DFT results

* a-SiO2 (4.1 OH/nm²), reaction [C6H4N3]* + Ru(EtCp)2 → EtCp* + [C6H4N3]Ru(EtCp) (Ru(EtCp)2 = bis(ethylcyclopentadienyl)ruthenium) at a full inhibitor layer of benzotriazole (bound by benzotriazole + OH* → C6H4N3* + H2O; 2.1 per nm²), 1.45 nm² periodic slab model: rev-vdW-DF2//r²SCAN+rVV10 (remark: not checked against measurements; a higher saddle may lie on the way; from a constrained structure, not a true saddle; one patch of a glass that a learned potential made; the slab has a lower form) ETS relative to the separated reactants 3.39 eV, ΔE‡ (from the adsorbed state) 4.35 eV